First-principles data

According to r2SCAN, H trapped at a vacancy of Zr in ZrSi2 (Cmcm) (H next to 1 Si and 1 Zr) has a Bader charge on H of -0.59 e and a H Bader volume of 6.1 Å^3.
At the r2SCAN (VASP) level, interstitial hydrogen at an intrinsic stacking fault on the (111) plane of indium(III) phosphide (#216) (charge state +1) shows a Bader charge of H at the lowest-energy site in the fault of -0.5 e, a minimum H–P separation for the most stable site within the fault of 1.420 Å, a net atomic charge of H from Bader analysis, far from the fault of -0.5 e and a d_min(H–P) far from the fault of 1.419 Å.
According to r2SCAN (VASP), interstitial hydrogen at an intrinsic stacking fault on the (111) plane of silicon (#227) (charge state +1) has a Bader charge of H at the lowest-energy site in the fault of -0.7 e, a minimum H–Si separation for the most stable site within the fault of 1.586 Å, a net atomic charge of H from Bader analysis, far from the fault of -0.7 e and a d_min(H–Si) far from the fault of 1.584 Å.
According to r2SCAN, an O vacancy with one H inside, in amorphous GaZnO (cation ratio Ga:Zn = 2:1) (Ga–H configuration (1.58 Å), 2.79 Å between H and the closest O, charge state q = 0) (remark: a learned potential made the glass) has a Bader charge of H of -0.45 e.
According to r2SCAN, interstitial H in amorphous In-Zn oxide (In:Zn = 1:3) (charge 0, with H bonded to Zn at 1.63 Å, Zn at 1.70 Å, and 2.42 Å from the nearest O) (remark: a learned potential made the glass) has a Bader charge of H of -0.31 e.
At the r2SCAN level, an O vacancy holding one H in amorphous In-Ga oxide (In:Ga = 1:2) (charge 0, with H bonded to Ga at 1.67 Å, In at 2.04 Å, and 2.48 Å from the nearest O) (remark: a learned potential made the glass) shows a Bader charge of H of -0.50 e.
At the r2SCAN level, H migration by the interstitial mechanism in IrAl (Pm-3m) (at the highest saddle for diffusion in three dimensions, H next to 1 Ir and 2 Al) (remark: the real crystal is probably full of vacancies, unlike this ideal one) shows a Bader charge on H of -0.44 e and a H Bader volume of 3.5 Å^3.
According to r2SCAN, an added hydrogen atom in amorphous Ni₅₀Zr₅₀ (in one cell, at the highest saddle of the easiest endless path, with nearby atoms Ni 1.57, Zr 2.03, Zr 2.10 Å away) (remark: a learned potential made the glass) has a Bader charge on H of -0.56 e, a rough estimate of the partial volume of hydrogen of 2.5 Å^3 and a greatest distance moved by a host atom (one of the nickel atoms) of 0.20 Å.
At the r2SCAN level, H in an interstitial position in vanadium aluminum carbide (#194) (another low-energy site, H with 1 Al and 3 V neighbors, 1.53 Å from the nearest ideal Al lattice position) shows a Bader charge on H of -0.88 e and a H Bader volume of 5.6 Å^3.
At the r2SCAN level, hydrogen interstitial in low-density a-InGaZnO₄ with a density of 4.75 g cm⁻³ (In–H configuration (2.30 Å), 2.24 Å between H and the closest O, charge state q = 0) (remark: a learned potential made the glass) shows a Bader charge of H of -0.08 e.
At the r2SCAN level, interstitial H in amorphous In-Ga-Zn oxide (In:Ga:Zn = 2:2:1) (charge 0, with H bonded to In at 2.27 Å, In at 2.35 Å, and 2.10 Å from the nearest O) (remark: a learned potential made the glass) shows a Bader charge of H of -0.09 e.
According to r2SCAN, H interstitial in an amorphous Ga-Zn mixed oxide (Ga:Zn = 1:1 by moles of metal) (q = 0, H–Zn = 1.73 and 2.00 Å, nearest O at 2.56 Å from H) (remark: a learned potential made the glass) has a Bader charge of H of -0.18 e.